Calculated properties

C5H5Cl3Ti [#11], pressure: 0.5 GPa
functional: LDA
remark: doubtful
orientationally averaged effective hole mass (harmonic average): 3.839 m₀

HfRe3S4Te4 [#160]
functional: MACE-MPA-0 (machine-learned potential)
remark: without LO-TO splitting
ω_max(Γ): 392 cm⁻¹

Ca2ClN2 [#15]
functional: BLYP
remark: doubtful: it includes the strain energy of another functional's geometry
E_form: -1.51 eV per atom

F4K2O2Te [#87]
functional: PBEsol
remark: doubtful
orientationally averaged effective hole mass (harmonic average): 7.405 m₀

ordered SnS0.6Te0.4 [#71]
functional: LDA
E_form: -0.35 eV per atom

Al2As2In3Sb3 [#8], +2% (001) biaxial strain
functional: PBEsol
remark: doubtful: the gap is so narrow that the bands may be crossed or inverted
computed Eg: 0.08 eV

C28H24N2O4S4 [#2]
functional: r²SCAN+D3(BJ)
remark: doubtful: the cell isn't fully relaxed
effective mass of electrons: 2.21 m₀

Rb3VCO8 [Cm]
functional: PET-MAD-S 1.6 (machine-learned potential)
volume per atom: 16.6 Å³ per atom

As2In3P [#44], +1.6% biaxial strain parallel to (001), zero out-of-plane strain
functional: GFN1-xTB (tight binding)
elastic strain energy: 5.138 meV atom⁻¹
mean in-plane normal stress in the tension-positive convention: 1.804 GPa

BaDyIO6 [#149]
functional: PBEsol
computed Eg: 0.00 eV

TiAl8 [I4/mmm]
functional: HISS+SOC
computed Eg: 0.00 eV

Ag3NO3Se [R3c], +0.5% uniaxial strain along [1-100]
functional: PET-MAD-S 1.6 (machine-learned potential)
volume per atom: 14.9 Å³ per atom